Simulation summary

1. bare Cu(111) surface, ordered monolayer of the carboxylic acid C7HF5O2 (R-COOH → RCOO* + ½ H2, R = pentafluorophenyl), Γ = 3.04 molecules nm⁻², 1/cell: rev-vdW-DF2 (remark: this kind of calculation missed its lab check; such tilts were far too large) chain tilt θt away from the perpendicular to the surface 48 °